cubic Al1 Li1 Pd1 Ti1 (space group F4̄3m, #216) / HSE06 hybrid DFT (remark: doubtful: it includes the strain energy of another functional's geometry) / formation energy -0.66 eV per atom